Calculated properties

According to r²SCAN, a neutral Rb vacancy defect in RbLaS2 (rubidium lanthanum sulfide) in R-3m (supercell size: 28 atoms, reference: pure elements) has a defect formation energy of 4.05 eV.
At the HSE level, a neutral Y vacancy defect in intermetallic YAuIn in P31m (supercell size: 27 atoms, reference: pure elements) (remark: doubtful: it includes the strain energy of another functional's geometry) shows a defect formation energy of 3.30 eV.
According to HSE, a neutral Ga vacancy defect in Sr3Ga2As4 (strontium gallium arsenide) in C2/c (supercell size: 36 atoms, reference: pure elements) (remark: doubtful: it includes the strain energy of another functional's geometry) has a defect formation energy of 3.16 eV.
At the GGA-PBEsol level, a neutral Al-on-Ru antisite (next to 6 Al and 3 U) in URuAl in P-62m (27-atom cell, from the pure elements) shows a defect formation energy of 1.49 eV.
According to HSE, a neutral Ba-on-Nb antisite defect in Ba3Nb4O12 (barium niobium oxide) in Im-3m (supercell size: 38 atoms, reference: pure elements) (remark: doubtful: it includes the strain energy of another functional's geometry) has a defect formation energy of -0.21 eV.
At the r²SCAN level, a neutral In-on-Sb antisite defect in InTi4SbN2 in P-6m2 (supercell size: 32 atoms, reference: pure elements) shows a defect formation energy of -0.06 eV.
At the BEEF-vdW level, a neutral Sb vacancy defect in In4PAsSb2 in I-42m (supercell size: 32 atoms, reference: pure elements) (remark: doubtful: it includes the strain energy of another functional's geometry) shows a defect formation energy of 1.52 eV.
According to PET-OMat-S (machine-learned potential), a neutral Si vacancy defect (site 2 of 2) in Fe2AlSi (iron aluminum silicide) in Pm-3m (supercell size: 32 atoms, reference: pure elements) has a defect formation energy of 3.71 eV.
At the PET-OMat-S (machine-learned potential) level, a neutral S-on-Se antisite in Al2S2Se in I41md (40-atom cell, from the pure elements) shows a defect formation energy of -0.26 eV.
At the SevenNet-0 (machine-learned potential) level, a neutral Sb vacancy in Y6GaSb2 in P31m (27-atom cell, from the pure elements) shows a defect formation energy of 3.15 eV.
According to HSE, a neutral In vacancy defect (site 1 of 3) in ScIn6GaN8 (scandium indium gallium nitride) in C2/m (supercell size: 32 atoms, reference: pure elements) (remark: doubtful: it includes the strain energy of another functional's geometry) has a defect formation energy of 6.17 eV.
At the HSE level, a neutral Ga vacancy defect (site 1 of 2) in ScGa3Al2N6 (scandium gallium aluminum nitride) in P-4m2 (supercell size: 48 atoms, reference: pure elements) (remark: doubtful: the cell, or its vacuum, may be too small for this result) shows a defect formation energy of 6.83 eV.
According to PET-OMAD-S (machine-learned potential), a neutral Pd vacancy defect in Cs2PdAuO4 (cesium palladium gold oxide) in Amm2 (supercell size: 32 atoms, reference: pure elements) has a defect formation energy of 3.56 eV.
According to HSE, a neutral S-on-Se antisite defect in Mo3S5Se in P3m1 (supercell size: 36 atoms, reference: pure elements) (remark: doubtful: it includes the strain energy of another functional's geometry) has a defect formation energy of -0.36 eV.
According to GGA-PBEsol, a neutral Si-on-Al antisite defect in GdAl2Si2 (gadolinium aluminum silicide) in P-3m1 (supercell size: 30 atoms, reference: pure elements) has a defect formation energy of 0.57 eV.
According to MACE-MPA-0 (machine-learned potential), a neutral Sn vacancy defect (5-fold site) in stannous chloride in C2/m (Cl-rich environment, 27 atoms per supercell) (remark: doubtful: it includes the strain energy of another functional's geometry) has a defect formation energy of -2.12 eV.
At the optB86b-vdW level, a neutral Ge-on-Sn antisite defect (site 2 of 2) in Sn2GeS3Se3 in P3m1 (supercell size: 36 atoms, reference: pure elements) (remark: doubtful: it includes the strain energy of another functional's geometry) shows a defect formation energy of 0.66 eV.
At the HSE level, a neutral Sr interstitial in SrPtTeO6 in P312 (27-atom cell, from the pure elements) shows a defect formation energy of -1.63 eV.
At the GGA-PBEsol level, a neutral Cu-on-Ti antisite defect in intermetallic TiRhCu in I4mm (supercell size: 27 atoms, reference: pure elements) shows a defect formation energy of 1.50 eV.
At the HSE level, a neutral Mg vacancy defect in CaMg2MnSe4 (calcium magnesium manganese selenide) in Fmmm (supercell size: 32 atoms, reference: pure elements) (remark: doubtful: it includes the strain energy of another functional's geometry) shows a defect formation energy of 4.20 eV.
At the GGA-PBEsol level, a neutral In-on-Ga antisite defect (site 1 of 3) in Ga3In4PAs6 in P1 (supercell size: 28 atoms, reference: pure elements) shows a defect formation energy of 0.27 eV.
At the HSE06+D3(BJ) level, a neutral S vacancy defect (site 1 of 3) in platinum sesquisulfide in R-3m (S-rich environment, 30 atoms per supercell) (remark: doubtful: it includes the strain energy of another functional's geometry) shows a defect formation energy of 2.84 eV.
At the PET-OMat-S (machine-learned potential) level, a neutral Xe interstitial defect in Al2Mg2Se3Te2 in P-3m1 (supercell size: 63 atoms, reference: pure elements) (remark: doubtful: it includes the strain energy of another functional's geometry) shows a defect formation energy of 3.81 eV.
According to PET-OMat-S (machine-learned potential), a neutral Te-on-Mn antisite defect in MnAg2GeTe4 in I-42m (supercell size: 32 atoms, reference: pure elements) has a defect formation energy of 1.43 eV.
According to DFT-LDA, a neutral F vacancy (site 4 of 4) in TlCdZrF7 in Cmcm (40-atom cell, from the pure elements) (remark: doubtful: it includes the strain energy of another functional's geometry) has a defect formation energy of 5.42 eV.
At the WC level, a neutral In vacancy (site 4 of 6) in In2NP in P3m1 (36-atom cell, from the pure elements) (remark: doubtful: it includes the strain energy of another functional's geometry) shows a defect formation energy of 4.35 eV.
At the GGA-PBEsol level, a neutral Te vacancy defect (next to 6 Sb) in silver antimony telluride in P-3m1 (supercell size: 36 atoms, reference: pure elements) shows a defect formation energy of -0.13 eV.
According to r2SCAN+rVV10, a neutral N interstitial defect in intermetallic YTi2Al4 in I4/mmm (supercell size: 28 atoms, reference: pure elements) has a defect formation energy of -2.06 eV.
At the DFT-LDA level, a neutral Al-on-Ga antisite defect (site 2 of 3) in Al3Ga3P5Sb in P3m1 (supercell size: 36 atoms, reference: pure elements) (remark: doubtful: it includes the strain energy of another functional's geometry) shows a defect formation energy of -0.14 eV.
At the HSE level, a neutral Pd vacancy (site 4 of 5) in ZrTi3Pd12 in P4/mmm (32-atom cell, from the pure elements) (remark: doubtful: it includes the strain energy of another functional's geometry) shows a defect formation energy of 2.46 eV.
According to r²SCAN, a neutral Sc-on-Ir antisite in ScTiIrCo in F-43m (32-atom cell, from the pure elements) (remark: doubtful) has a defect formation energy of 3.87 eV.
According to AM05, a neutral B vacancy defect in MgBa2B2S6 in C2/m (supercell size: 33 atoms, reference: pure elements) (remark: doubtful: it includes the strain energy of another functional's geometry) has a defect formation energy of 2.98 eV.